Boltzmann equation in the hybrid HSE06, with Ag's mass set to 63.5 run on Al3AgAs2Se2 [P-4m2, #115], temperature: 300, grain: 20, mass of: Ag, mass: 63.5 finished: mean lattice thermal conductivity in grains of 20 nm at 300 K by the Boltzmann equation in HSE06, with one element's mass changed = 1.77 W/(m K)